Ca2AuSb [Fm-3m] / r2SCAN / density 6.31 g/cm³ / cohesive energy 3.56 eV/atom
BeZnB4C4 [Pm] / HSE06 / theoretical least direct gap 1.84 eV
Ta2NiP [Pmn21] / r2SCAN / theoretical band gap 0.00 eV
Zn2AuGaTe4 [I-42m] / r2SCAN+rVV10 / formation energy -0.37 eV/atom
LiCuMn3O12 [P1] / PBE / theoretical least direct gap 0.67 eV
Hf4ReCu3 [I41/amd] / PBE / magnetic moment 0.00 μB/atom
MoTeSe [P21/m] / r2SCAN+D4 / volume 24.1 Å³/atom
YMn2Al3 [Cmmm] / r2SCAN / volume 17.8 Å³/atom
Cs2AgIrCl6 [Fm-3m] / HSE06 / theoretical band gap 2.18 eV
KBC3N3 [P-31m] / r2SCAN / volume 19.7 Å³/atom
Pd2SeS3 [P21] / r2SCAN+rVV10 / formation energy -0.33 eV/atom
YPt [Pm-3m] / r2SCAN / density 11.17 g/cm³ / cohesive energy 6.18 eV/atom / states at Fermi level 0.50 per eV per atom
NbPtAl [Cmcm] / r2SCAN / density 11.13 g/cm³ / states at Fermi level 0.60 per eV per atom
YIrB [Pnma] / r2SCAN / formation energy -0.72 eV/atom
Co5Pd [P-62m] / r2SCAN / largest atomic moment 1.98 μB / magnetisation 1.60 T / size of the spin polarisation at Fermi level 70 % / lead of parallel spins over the best other order 163 meV per magnetic atom
Ti2NiPt [Pmm2] / r2SCAN / theoretical band gap 0.00 eV
pyrite-type SnO2 [Pa-3] / r2SCANh / magnetic moment 0.00 μB/atom
Fe2GeO4 [Fd-3m] / r2SCAN / theoretical band gap 0.00 eV [experiment: optical gap = 2.3 eV (spinel, single crystal, approximate, optical absorption edge)]
BaBeSi2O6 [Cc] / r2SCAN / formation energy -3.05 eV/atom
BaAg2SnSe4 [I222] / r2SCAN+rVV10 / density 5.89 g/cm³ / energy above competing phases -24 meV/atom / cohesive energy 3.72 eV/atom [experiment: density = 5.941 g/cm³ (orthorhombic, X-ray density)]
Zr5Bi3 [C2/c] / PBE / volume 24.0 Å³/atom
U4ZrTi [Pmmm] / r2SCAN / density 15.51 g/cm³ / energy above competing phases 76 meV/atom / cohesive energy 5.34 eV/atom / states at Fermi level 1.65 per eV per atom
Li2RaTe2 [I4/mmm] / PBE / formation energy -1.29 eV/atom
Bi2CoFeO6 [P4mm] / r2SCAN+U / density 7.90 g/cm³ / energy above competing phases 30 meV/atom